Ru2RhNiAl4 (space group R-3m), -3% axial strain along [0001] at fixed cross-section by DFT-PBE → density of states within about 0.2 eV of the Fermi level 0.186 states/eV per atom, energy relative to the unstrained cell 14.24 meV/atom, uniaxial stress, positive in tension -12.19 GPa
SnZrWSe6 (space group P3m1), at a pressure of 4 GPa by SCAN → density of states within about 0.2 eV of the Fermi level 0.210 states/eV per atom
NbMoS4 (space group P2/m) by DFT-PBE → density of states within about 0.2 eV of the Fermi level 0.513 states/eV per atom
Li2RhGa (space group F-43m) by DFT-PBEsol → density of states within about 0.2 eV of the Fermi level 0.329 states/eV per atom, mean Fermi velocity 7.824 10⁵ m/s
Sn5C4Ge (space group R3m), (0001) plane strained biaxially by +1.5% by DFT (LDA) → density of states within about 0.2 eV of the Fermi level 0.145 states/eV per atom
Ti4C3 (space group R3m), +2% uniaxial strain along [0001] by DFT (LDA) → density of states within about 0.2 eV of the Fermi level 0.392 states/eV per atom
NbW2C3 (space group P-62m), at a pressure of 10 GPa by DFT (r2SCAN) → density of states within about 0.2 eV of the Fermi level 0.389 states/eV per atom
L10 MnGa (space group P4/mmm) by DFT-PBE → density of states within about 0.2 eV of the Fermi level 0.481 states/eV per atom, mean Fermi velocity 5.020 10⁵ m/s, spin polarisation near the Fermi level -29.62 %, largest spin moment on one atom 2.580 μB, Drude plasma energy (mean over directions) 5.448 eV, Drude plasma energy (in the basal plane) 4.969 eV
Al2B2N3P (space group P-6m2) by rev-vdW-DF2 (remark: doubtful) → density of states within about 0.2 eV of the Fermi level 0.097 states/eV per atom
Fe3Co2Pd (space group Cmmm) by rSCAN → density of states within about 0.2 eV of the Fermi level 0.764 states/eV per atom, spin polarisation near the Fermi level -63.74 %, largest spin moment on one atom 3.145 μB
Ga2In3N4As (space group Imm2) by DFT-PBEsol → density of states within about 0.2 eV of the Fermi level 0.167 states/eV per atom
rutile NbO2 by DFT (r2SCAN) → density of states within about 0.2 eV of the Fermi level 0.454 states/eV per atom
FeMnCuNi (space group Pmmm), at the lattice parameters of FeMnPdNi by DFT-PBE → density of states within about 0.2 eV of the Fermi level 1.074 states/eV per atom, mean Fermi velocity 2.764 10⁵ m/s, spin polarisation near the Fermi level -69.15 %, largest spin moment on one atom 3.460 μB
HfZr4C2O3 (space group R-3m) by DFT-PBEsol → density of states within about 0.2 eV of the Fermi level 0.404 states/eV per atom
Co2PF (space group R-3m) by DFT (LDA) → density of states within about 0.2 eV of the Fermi level 0.711 states/eV per atom, mean Fermi velocity 2.643 10⁵ m/s
ZrTi3N4 (space group Cmmm) by DFT-PBEsol → density of states within about 0.2 eV of the Fermi level 0.440 states/eV per atom
GaP (space group P-6m2) by DFT (LDA) → density of states within about 0.2 eV of the Fermi level 0.391 states/eV per atom, mean Fermi velocity 10.85 10⁵ m/s, energy relative to the wurtzite structure 512.7 meV/atom
rutile VO2 by DFT-PBE → density of states within about 0.2 eV of the Fermi level 0.503 states/eV per atom, spin polarisation near the Fermi level 99.45 %, largest spin moment on one atom 1.198 μB
Ir2Pt2GeSi3 (space group Pm), +2% uniaxial deformation along [100] by vdW-DF → density of states within about 0.2 eV of the Fermi level 0.181 states/eV per atom
TaOS (space group Pmn21) by LAK → density of states within about 0.2 eV of the Fermi level 0.439 states/eV per atom
LaTiO2S (space group P4/mmm) by PW91 → density of states within about 0.2 eV of the Fermi level 0.408 states/eV per atom
Ti2S3Se (space group P3m1), at a pressure of 1 GPa by DFT-PBE → density of states within about 0.2 eV of the Fermi level 0.235 states/eV per atom
InSbS3 (space group C2/m) by r2SCAN+rVV10 (remark: doubtful) → density of states within about 0.2 eV of the Fermi level 0.154 states/eV per atom
Ta2NbSi6 (space group C222), +1.6% (100) biaxial strain, out-of-plane dimension fixed by DFT-PBE → density of states within about 0.2 eV of the Fermi level 0.394 states/eV per atom, energy relative to the unstrained cell 10.87 meV/atom, mean in-plane stress, positive in tension 7.221 GPa
MoCu (space group P4/nmm) by DFT-PBEsol → density of states within about 0.2 eV of the Fermi level 0.611 states/eV per atom, mean Fermi velocity 4.149 10⁵ m/s
L11 PtCu, +2% axial strain along [0001] at fixed cross-section by WC → density of states within about 0.2 eV of the Fermi level 0.440 states/eV per atom, mean Fermi velocity 7.289 10⁵ m/s
RuNiAl2 (space group P4/mmm), +4.5% [100]/[001] shear strain by WC → density of states within about 0.2 eV of the Fermi level 0.350 states/eV per atom, mean Fermi velocity 5.276 10⁵ m/s
BiSbGa2Te6 (space group Pm), -2.25% axial strain along [010] at fixed cross-section by vdW-DF-cx → density of states within about 0.2 eV of the Fermi level 0.361 states/eV per atom
PdNi (space group P-6m2), -1.5% biaxial strain in the (10-10) plane by SCAN → density of states within about 0.2 eV of the Fermi level 1.102 states/eV per atom, mean Fermi velocity 2.819 10⁵ m/s, spin polarisation near the Fermi level -76.23 %, largest spin moment on one atom 0.982 μB
La2NP (space group R-3m), (0001) plane strained biaxially by -0.5% by PW91 (remark: doubtful) → density of states within about 0.2 eV of the Fermi level 0.132 states/eV per atom
NbRuCo (space group Imma), (100) plane strained biaxially by +2% by DFT (r2SCAN) → density of states within about 0.2 eV of the Fermi level 1.368 states/eV per atom, energy relative to the unstrained cell 14.41 meV/atom, mean in-plane stress, positive in tension 7.822 GPa
SnGe (space group Pmma), at a pressure of 6 GPa by DFT (LDA) (remark: doubtful) → density of states within about 0.2 eV of the Fermi level 0.061 states/eV per atom